DFT results

When stannite-type copper zinc germanium selenide is calculated with r2SCAN, the E_form is -0.44 eV per atom.

When Ti (Im-3m) is calculated with SCAN (remark: doubtful: the cell is unstable against strain in DFT), the c11 is 66.39 GPa, the c12 is 120.7 GPa and the c44 is 35.84 GPa.

We ran HSE06@PBE on potassium hexabromoselenate (K₂SeBr₆) (Fm3̄m) and found that its computed minimum direct energy gap is 2.987 eV.

We ran LAK on Cd₃Be₃SSe₅ (P3m1) (remark: doubtful: it includes the strain energy of another functional's geometry) and found that its E_form is -0.74 eV per atom.